Formula & Space group & Functional & Unscreened plasma energy of free electrons [eV] & Lowest plasmon [eV] & Sunlight absorbed by an opaque piece [%] & Daylight through a 10 nm film [%] & Width of hyperbolic range [eV] & Mean interband ε2 from 800 to 2500 nm \\
\hline
Hf2NbB6 & P6/mmm & r2SCAN & 6.68 & 22.30 & 39 & 30 & 0.00 & 22 \\